Calculated properties

crystal  theory  remark  dissociation energy at 0 K [eV]
the gas-phase dissociation TaCl4(NMe2) → TaCl3(NMe2) + Cl  ωB97M-V//ωB97X-D3(BJ)  not checked against measurements  3.71
gas-phase dissociation Hf(NMe2)3(OMe) → Hf(NMe2)2(OMe) + NMe2  PBE0-D3(BJ)//ωB97X-D3(BJ)  not checked against measurements  3.90
gas-phase dissociation Zr(OEt)3 → Zr(OEt)2 + OEt  ωB97M-V//ωB97X-D3(BJ)  not checked against measurements; a ground state's spin is unsure; spin-contaminated; a structure keeps a stray imaginary mode  5.08
gas-phase dissociation Si(NMe2)2(NEtMe) → Si(NMe2)(NEtMe) + NMe2  B2GP-PLYP-D3(BJ)//ωB97X-D3(BJ)  not checked against measurements  2.01